Relaxed structures from a DFT study of GaMe3 adsorbed on bare Ge(111), with adatoms and rest atoms (2×2)

They can include metastable forms and reference structures, such as a clean host or a free molecule. Learned potentials proposed many of the starting structures, and made any amorphous part.

A slab (C3GaGe75H21), relaxed in r2SCAN+rVV10 with the first 36 atoms held:
100
Lattice="13.8561 0 0 -6.928 11.9997 0 0 0 31" pbc="T T F"
H 0.021 0.011 5.003
H 6.934 0.01 5
H 3.463 1.998 5.003
H 10.391 2.024 5.003
H 0.006 4.01 5
H 6.949 4.011 5.003
H 3.463 6.024 5.003
H 10.391 5.998 5.003
H 0.021 8.011 5.003
H 6.934 8.01 5
H -3.465 10.024 5.003
H 3.463 9.998 5.003
Ge 0 0 6.544
Ge 6.928 0 6.544
Ge 3.464 2 6.544
Ge 10.392 2 6.544
Ge 0 4 6.544
Ge 6.928 4 6.544
Ge -3.464 6 6.544
Ge 3.464 6 6.544
Ge 0 8 6.544
Ge 6.928 8 6.544
Ge -3.464 10 6.544
Ge 3.464 10 6.544
Ge 4.619 0 7.36
Ge 11.547 0 7.36
Ge 1.155 2 7.36
Ge 8.083 2 7.36
Ge -2.309 4 7.36
Ge 4.619 4 7.36
Ge 1.155 6 7.36
Ge 8.083 6 7.36
Ge -2.309 8 7.36
Ge 4.619 8 7.36
Ge -5.773 10 7.36
Ge 1.155 10 7.36
Ge 4.701 0.004 9.793
Ge 11.55 0.004 9.838
Ge 8.044 1.935 9.793
Ge 1.122 2.068 9.797
Ge -2.233 4.005 9.797
Ge 4.625 4.006 9.838
Ge 1.12 5.94 9.796
Ge 8.045 6.073 9.793
Ge -2.307 8.007 9.838
Ge 4.701 8.007 9.793
Ge 8.046 9.934 9.793
Ge 1.12 10.075 9.793
Ge 9.232 4.002 10.24
Ge 2.314 8.008 10.239
Ge -4.614 11.996 10.24
Ge 9.257 0.005 10.73
Ge 5.766 2.018 10.73
Ge 12.696 1.99 10.726
Ge 2.33 4.004 10.725
Ge -1.161 6.02 10.725
Ge 5.767 5.991 10.73
Ge -4.6 8.002 10.73
Ge -1.159 9.99 10.73
Ge 5.768 10.019 10.73
Ge 2.321 0.017 12.619
Ge 9.245 4.02 12.619
Ge 2.323 8.024 12.618
Ge 9.076 0.016 13.231
Ge 5.866 1.866 13.231
Ge -1.09 2.11 13.228
Ge 2.198 4.015 13.227
Ge -1.086 5.91 13.227
Ge 5.861 6.154 13.232
Ge 9.075 8.012 13.231
Ge 5.869 9.868 13.232
Ge -1.065 10.152 13.232
Ge 0.124 -0.001 13.786
Ge 3.425 1.908 13.785
Ge 10.329 2.107 13.783
Ge 7.032 4.01 13.766
Ge 10.332 5.92 13.787
Ge 3.42 6.118 13.782
Ge 0.124 8.02 13.782
Ge 3.425 9.932 13.769
Ge -3.507 10.094 13.765
Ge 0.005 4.009 14.337
Ge 6.933 0.007 14.485
Ge 6.932 8.008 14.486
Ge 2.319 0.006 15.218
Ge 9.239 4.01 15.218
Ge 2.318 8.012 15.217
H 0.443 1.456 16.989
H 1.993 2.336 16.994
H 11.428 3.131 16.988
Ga 0.011 4.012 16.981
H -2.422 4.914 17
H 2.009 5.669 16.996
H 0.469 6.566 16.996
C 0.975 2.321 17.39
C -1.935 4.018 17.392
C 0.992 5.694 17.393
H 1.039 2.201 18.476
H -2.071 4.011 18.477
H 1.059 5.809 18.479

A slab (C3GaGe75H21), relaxed in r2SCAN+rVV10 with the first 36 atoms held:
100
Lattice="13.8561 0 0 -6.928 11.9997 0 0 0 31" pbc="T T F"
H 0.021 0.011 5.003
H 6.934 0.01 5
H 3.463 1.998 5.003
H 10.391 2.024 5.003
H 0.006 4.01 5
H 6.949 4.011 5.003
H 3.463 6.024 5.003
H 10.391 5.998 5.003
H 0.021 8.011 5.003
H 6.934 8.01 5
H -3.465 10.024 5.003
H 3.463 9.998 5.003
Ge 0 0 6.544
Ge 6.928 0 6.544
Ge 3.464 2 6.544
Ge 10.392 2 6.544
Ge 0 4 6.544
Ge 6.928 4 6.544
Ge -3.464 6 6.544
Ge 3.464 6 6.544
Ge 0 8 6.544
Ge 6.928 8 6.544
Ge -3.464 10 6.544
Ge 3.464 10 6.544
Ge 4.619 0 7.36
Ge 11.547 0 7.36
Ge 1.155 2 7.36
Ge 8.083 2 7.36
Ge -2.309 4 7.36
Ge 4.619 4 7.36
Ge 1.155 6 7.36
Ge 8.083 6 7.36
Ge -2.309 8 7.36
Ge 4.619 8 7.36
Ge -5.773 10 7.36
Ge 1.155 10 7.36
Ge 4.702 0.004 9.794
Ge 11.549 0.004 9.838
Ge 8.044 1.935 9.793
Ge 1.122 2.069 9.797
Ge -2.233 4.005 9.797
Ge 4.624 4.006 9.838
Ge 1.12 5.94 9.796
Ge 8.045 6.073 9.793
Ge -2.307 8.007 9.838
Ge 4.701 8.007 9.793
Ge 8.046 9.934 9.793
Ge 1.12 10.075 9.794
Ge 9.232 4.002 10.24
Ge 2.314 8.008 10.24
Ge -4.614 11.996 10.24
Ge 9.257 0.005 10.73
Ge 5.766 2.018 10.73
Ge 12.696 1.989 10.725
Ge 2.331 4.004 10.725
Ge -1.161 6.02 10.725
Ge 5.767 5.991 10.73
Ge -4.599 8.002 10.73
Ge -1.159 9.99 10.73
Ge 5.769 10.019 10.73
Ge 2.324 0.018 12.619
Ge 9.246 4.021 12.618
Ge 2.324 8.025 12.619
Ge 9.076 0.016 13.232
Ge 5.865 1.866 13.231
Ge -1.091 2.11 13.227
Ge 2.198 4.013 13.227
Ge -1.086 5.91 13.227
Ge 5.861 6.154 13.232
Ge 9.076 8.012 13.231
Ge 5.868 9.868 13.231
Ge -1.064 10.153 13.232
Ge 3.425 1.908 13.788
Ge 10.329 2.107 13.782
Ge 7.032 4.01 13.764
Ge 10.333 5.919 13.787
Ge 3.42 6.118 13.782
Ge 0.124 8.021 13.782
Ge 3.425 9.932 13.77
Ge -3.507 10.094 13.765
Ge -6.804 11.998 13.782
Ge 0.005 4.008 14.336
Ge 6.933 0.008 14.486
Ge 6.933 8.008 14.485
Ge 2.317 0.005 15.218
Ge 9.239 4.008 15.217
Ge 2.316 8.012 15.218
H 0.447 1.451 16.991
H 1.992 2.34 16.991
H 11.424 3.121 16.988
Ga 0.005 4.008 16.978
H -2.43 4.903 16.989
H 1.999 5.668 16.991
H 0.457 6.562 16.989
C 0.975 2.321 17.389
C -1.941 4.011 17.387
C 0.981 5.692 17.389
H 1.043 2.203 18.475
H -2.078 4.011 18.473
H 1.048 5.81 18.474

A slab (C3GaGe75H21), relaxed in r2SCAN+rVV10 with the first 36 atoms held:
100
Lattice="13.8561 0 0 -6.928 11.9997 0 0 0 31" pbc="T T F"
H 0.021 0.011 5.003
H 6.934 0.01 5
H 3.463 1.998 5.003
H 10.391 2.024 5.003
H 0.006 4.01 5
H 6.949 4.011 5.003
H 3.463 6.024 5.003
H 10.391 5.998 5.003
H 0.021 8.011 5.003
H 6.934 8.01 5
H -3.465 10.024 5.003
H 3.463 9.998 5.003
Ge 0 0 6.544
Ge 6.928 0 6.544
Ge 3.464 2 6.544
Ge 10.392 2 6.544
Ge 0 4 6.544
Ge 6.928 4 6.544
Ge -3.464 6 6.544
Ge 3.464 6 6.544
Ge 0 8 6.544
Ge 6.928 8 6.544
Ge -3.464 10 6.544
Ge 3.464 10 6.544
Ge 4.619 0 7.36
Ge 11.547 0 7.36
Ge 1.155 2 7.36
Ge 8.083 2 7.36
Ge -2.309 4 7.36
Ge 4.619 4 7.36
Ge 1.155 6 7.36
Ge 8.083 6 7.36
Ge -2.309 8 7.36
Ge 4.619 8 7.36
Ge -5.773 10 7.36
Ge 1.155 10 7.36
Ge 4.697 0.005 9.794
Ge 11.551 0.005 9.837
Ge 8.046 1.935 9.795
Ge 1.12 2.072 9.795
Ge -2.228 4.006 9.795
Ge 4.622 4.004 9.836
Ge 1.117 5.935 9.794
Ge 8.049 6.077 9.798
Ge -2.306 8.006 9.839
Ge 4.7 8.005 9.794
Ge 8.047 9.935 9.795
Ge 1.118 10.074 9.795
Ge 2.309 0.002 10.246
Ge 9.238 4.003 10.239
Ge 2.309 8.002 10.234
Ge 9.259 0.004 10.727
Ge 5.767 2.017 10.73
Ge 12.696 1.99 10.727
Ge 2.33 4.004 10.727
Ge -1.161 6.019 10.732
Ge 5.768 5.987 10.724
Ge -4.596 8.008 10.74
Ge -1.162 9.992 10.728
Ge 5.768 10.019 10.728
Ge 2.331 0.006 12.627
Ge 9.25 4.025 12.623
Ge 2.335 8.017 12.615
Ge 9.081 0.011 13.226
Ge 5.876 1.862 13.232
Ge -1.07 2.155 13.229
Ge 2.151 4.018 13.227
Ge -1.061 5.865 13.233
Ge 5.86 6.145 13.222
Ge 9.077 8.015 13.247
Ge 5.862 9.857 13.231
Ge -1.063 10.148 13.227
Ge 0.102 0.005 13.743
Ge 3.429 1.932 13.76
Ge 10.344 2.1 13.768
Ge 7.04 4.008 13.77
Ge 10.351 5.926 13.781
Ge 3.421 6.1 13.769
Ge 0.117 8.005 13.751
Ge 3.421 9.922 13.777
Ge -3.503 10.101 13.803
Ge 6.942 0 14.482
Ge 0.009 4.005 14.484
Ge 6.922 7.995 14.482
Ge 2.284 0.088 15.213
Ge 9.243 4.006 15.206
Ge 2.307 8.006 15.199
H -2.362 8.021 15.97
H -1.115 9.261 16.262
C -2.03 8.809 16.649
H 4.962 0.33 17.03
Ga -3.418 10.165 17.035
H 8.374 8.611 17.07
H 7.856 10.257 17.455
H -1.788 8.335 17.607
C -5.2 9.528 17.588
C -2.701 11.894 17.708
H 3.474 0.645 17.952
H -2.178 11.634 18.636
H -5.136 9.305 18.658

A slab (C3GaGe75H21), relaxed in r2SCAN+rVV10 with the first 36 atoms held:
100
Lattice="13.8561 0 0 -6.928 11.9997 0 0 0 31" pbc="T T F"
H 0.021 0.011 5.003
H 6.934 0.01 5
H 3.463 1.998 5.003
H 10.391 2.024 5.003
H 0.006 4.01 5
H 6.949 4.011 5.003
H 3.463 6.024 5.003
H 10.391 5.998 5.003
H 0.021 8.011 5.003
H 6.934 8.01 5
H -3.465 10.024 5.003
H 3.463 9.998 5.003
Ge 0 0 6.544
Ge 6.928 0 6.544
Ge 3.464 2 6.544
Ge 10.392 2 6.544
Ge 0 4 6.544
Ge 6.928 4 6.544
Ge -3.464 6 6.544
Ge 3.464 6 6.544
Ge 0 8 6.544
Ge 6.928 8 6.544
Ge -3.464 10 6.544
Ge 3.464 10 6.544
Ge 4.619 0 7.36
Ge 11.547 0 7.36
Ge 1.155 2 7.36
Ge 8.083 2 7.36
Ge -2.309 4 7.36
Ge 4.619 4 7.36
Ge 1.155 6 7.36
Ge 8.083 6 7.36
Ge -2.309 8 7.36
Ge 4.619 8 7.36
Ge -5.773 10 7.36
Ge 1.155 10 7.36
Ge 4.637 0.011 9.812
Ge 8.007 1.935 9.817
Ge 1.163 1.994 9.799
Ge -2.239 4.015 9.778
Ge 4.644 3.988 9.813
Ge 1.109 5.952 9.776
Ge 8.052 6.07 9.79
Ge -2.29 7.993 9.837
Ge 4.71 8.035 9.811
Ge -5.776 10.004 9.812
Ge 1.121 10.078 9.787
Ge 4.599 11.992 9.817
Ge 9.232 3.994 10.233
Ge 2.314 8.009 10.225
Ge 12.683 1.989 10.587
Ge 2.333 4.016 10.578
Ge -4.599 11.986 10.586
Ge 9.243 0.009 10.742
Ge 5.762 5.989 10.689
Ge -4.599 8.012 10.665
Ge -1.154 9.999 10.673
Ge 5.727 2.003 10.801
Ge -1.151 5.993 10.766
Ge 5.794 10.057 10.755
Ge 9.198 3.983 12.626
Ge 2.319 8.048 12.615
Ge 2.308 0.02 12.999
Ge -1.153 2.027 13.019
Ge 2.283 4.01 13.007
Ge -4.591 8 13.131
Ge -1.096 10.097 13.137
Ge 5.802 6.051 13.184
Ge 9.019 0.011 13.261
Ge -1.062 5.857 13.319
Ge 5.81 10.104 13.284
Ge 5.712 1.885 13.354
Ge 10.321 2.084 13.731
Ge 3.377 6.115 13.728
Ge 7.029 3.966 13.812
Ge 10.337 5.858 13.812
Ge 0.119 8.011 13.777
Ge 3.373 9.93 13.811
Ge -3.443 10.031 13.917
Ge 6.966 8.05 13.961
Ge 0.097 0.199 14.075
Ge 3.26 2.031 14.072
Ge 0.118 3.8 14.101
Ge -0.087 11.947 14.457
Ge 9.255 3.976 15.231
Ge 2.285 7.988 15.22
Ge 1.181 2.014 15.855
C 7.049 7.998 15.929
H 7.632 7.135 16.252
H -2.203 7.538 16.308
H 6.042 7.932 16.343
H 7.522 8.914 16.29
Ga -2.92 10.029 16.298
H 3.976 0.49 16.967
C -2.065 8.394 16.969
H -0.991 8.579 17.065
C -3.307 11.57 17.437
H -4.39 11.667 17.561
H -2.448 8.147 17.962
H -2.85 11.47 18.422

A slab (C3GaGe75H21), relaxed in r2SCAN+rVV10 with the first 36 atoms held:
100
Lattice="13.8561 0 0 -6.928 11.9997 0 0 0 31" pbc="T T F"
H 0.021 0.011 5.003
H 6.934 0.01 5
H 3.463 1.998 5.003
H 10.391 2.024 5.003
H 0.006 4.01 5
H 6.949 4.011 5.003
H 3.463 6.024 5.003
H 10.391 5.998 5.003
H 0.021 8.011 5.003
H 6.934 8.01 5
H -3.465 10.024 5.003
H 3.463 9.998 5.003
Ge 0 0 6.544
Ge 6.928 0 6.544
Ge 3.464 2 6.544
Ge 10.392 2 6.544
Ge 0 4 6.544
Ge 6.928 4 6.544
Ge -3.464 6 6.544
Ge 3.464 6 6.544
Ge 0 8 6.544
Ge 6.928 8 6.544
Ge -3.464 10 6.544
Ge 3.464 10 6.544
Ge 4.619 0 7.36
Ge 11.547 0 7.36
Ge 1.155 2 7.36
Ge 8.083 2 7.36
Ge -2.309 4 7.36
Ge 4.619 4 7.36
Ge 1.155 6 7.36
Ge 8.083 6 7.36
Ge -2.309 8 7.36
Ge 4.619 8 7.36
Ge -5.773 10 7.36
Ge 1.155 10 7.36
Ge 4.671 0.006 9.803
Ge 8.027 1.933 9.805
Ge 1.149 2.02 9.8
Ge -2.239 4.006 9.784
Ge 4.635 3.999 9.829
Ge 1.123 5.946 9.784
Ge 8.046 6.077 9.792
Ge -2.319 8.027 9.823
Ge 4.712 8.021 9.805
Ge 8.06 9.962 9.803
Ge 1.115 10.075 9.792
Ge 4.62 11.991 9.829
Ge 9.229 4.003 10.23
Ge 2.317 8.011 10.231
Ge -4.604 11.981 10.437
Ge 9.259 0.006 10.722
Ge 12.698 1.987 10.658
Ge 2.329 4 10.659
Ge -1.171 6.036 10.666
Ge 5.764 5.989 10.72
Ge -4.609 8.002 10.72
Ge -1.154 9.997 10.72
Ge 5.747 2.009 10.763
Ge 5.785 10.031 10.764
Ge 9.224 3.966 12.619
Ge 2.371 8.013 12.619
Ge -4.547 11.898 12.825
Ge -1.134 2.023 13.124
Ge 2.291 4.003 13.124
Ge -1.14 5.997 13.148
Ge 5.886 6.147 13.22
Ge 9.104 8.004 13.207
Ge -1.081 10.122 13.207
Ge 2.135 11.987 13.223
Ge 5.823 1.857 13.286
Ge 5.888 9.896 13.287
Ge 10.319 2.07 13.775
Ge 7.03 3.991 13.774
Ge 10.302 5.897 13.765
Ge 3.452 6.106 13.773
Ge 0.15 8.034 13.761
Ge 3.434 9.92 13.78
Ge 0.123 0.044 13.902
Ge 3.378 1.925 13.901
Ge 0.001 4.01 13.93
Ge -3.437 9.961 13.986
Ge 6.961 7.991 14.467
Ge -0.002 11.97 14.468
Ge 9.243 3.999 15.212
Ge 2.317 7.999 15.212
Ge 2.073 0.425 15.51
C -0.017 4.037 15.896
H -1.05 4.075 16.247
H 0.464 3.139 16.285
H 0.519 4.918 16.251
Ga -3.675 10.375 16.488
H 7.857 9.376 17.076
H -1.646 11.884 17.078
H 9.124 8.163 17.22
H -1.228 10.18 17.214
C -4.974 9.212 17.406
C -2.016 10.913 17.403
H -4.911 9.395 18.481
H -2.205 10.945 18.478

A slab (C3GaGe75H21), relaxed in r2SCAN+rVV10 with the first 36 atoms held:
100
Lattice="13.8561 0 0 -6.928 11.9997 0 0 0 31" pbc="T T F"
H 0.021 0.011 5.003
H 6.934 0.01 5
H 3.463 1.998 5.003
H 10.391 2.024 5.003
H 0.006 4.01 5
H 6.949 4.011 5.003
H 3.463 6.024 5.003
H 10.391 5.998 5.003
H 0.021 8.011 5.003
H 6.934 8.01 5
H -3.465 10.024 5.003
H 3.463 9.998 5.003
Ge 0 0 6.544
Ge 6.928 0 6.544
Ge 3.464 2 6.544
Ge 10.392 2 6.544
Ge 0 4 6.544
Ge 6.928 4 6.544
Ge -3.464 6 6.544
Ge 3.464 6 6.544
Ge 0 8 6.544
Ge 6.928 8 6.544
Ge -3.464 10 6.544
Ge 3.464 10 6.544
Ge 4.619 0 7.36
Ge 11.547 0 7.36
Ge 1.155 2 7.36
Ge 8.083 2 7.36
Ge -2.309 4 7.36
Ge 4.619 4 7.36
Ge 1.155 6 7.36
Ge 8.083 6 7.36
Ge -2.309 8 7.36
Ge 4.619 8 7.36
Ge -5.773 10 7.36
Ge 1.155 10 7.36
Ge 4.697 0.011 9.783
Ge 8.04 1.937 9.787
Ge 1.127 2.074 9.793
Ge -2.231 4.018 9.799
Ge 4.626 4.01 9.829
Ge 1.142 5.973 9.803
Ge 8.044 6.076 9.786
Ge -2.308 8.018 9.824
Ge 4.667 8.007 9.805
Ge 8.023 9.937 9.806
Ge 1.142 10.034 9.804
Ge 4.612 11.983 9.829
Ge 2.309 0 10.232
Ge 9.232 4.006 10.226
Ge 2.32 7.997 10.45
Ge 9.244 0.006 10.7
Ge 5.762 2.021 10.719
Ge 12.688 1.974 10.669
Ge 2.33 4.01 10.709
Ge -1.15 6.042 10.708
Ge 5.775 5.995 10.705
Ge -4.596 8.005 10.712
Ge -1.157 10.005 10.686
Ge 5.744 10.007 10.774
Ge 9.271 3.975 12.613
Ge -4.62 11.942 12.62
Ge 2.392 7.89 12.842
Ge -1.122 2.007 13.148
Ge 5.875 1.838 13.22
Ge 2.337 3.993 13.2
Ge -1.128 6.018 13.207
Ge 5.885 6.099 13.181
Ge 9.067 7.996 13.207
Ge -1.069 10.161 13.155
Ge 2.136 11.986 13.177
Ge 5.796 9.833 13.303
Ge 7.049 3.978 13.736
Ge -3.492 10.053 13.745
Ge 3.434 1.844 13.776
Ge 10.322 2.06 13.767
Ge 10.308 5.899 13.784
Ge -6.804 11.942 13.798
Ge 0.098 8.101 13.858
Ge 3.339 9.945 13.904
Ge 0.012 3.998 13.957
Ge 3.553 5.997 14.019
Ge 0.011 11.974 14.449
Ge 6.942 7.949 14.457
Ge 9.213 3.979 15.203
Ge -4.582 11.964 15.212
Ge 1.988 8.45 15.506
C -0.2 3.947 15.91
H -1.262 3.817 16.126
H 0.36 3.114 16.335
H 0.148 4.88 16.349
Ga 3.412 6.555 16.493
H 5.135 8.491 16.847
H 2.422 4.219 17.028
C 4.898 7.546 17.335
H 5.805 6.938 17.352
C 2.596 5.133 17.594
H 1.654 5.442 18.048
H 3.301 4.913 18.398
H 4.599 7.747 18.368
